Calculated properties

Si(111):H with one H on every atop site, band of the skeletal bend at N bonded to two C and Hf (mixed with the skeletal bend at Hf bonded to three N and Si; 3 modes per cell) at the reacting site after the step Si-H* + Hf(NEtMe)4 → Si-Hf(NEtMe)3* + HNEtMe, cell area 1.2 nm²
functional: r2SCAN+rVV10
remark: the product may have lower forms
intensity-weighted ⟨ν̃_harm⟩: 421 1/cm
vibrational wavenumber in the harmonic approximation with hydrogen exchanged for deuterium: 373 1/cm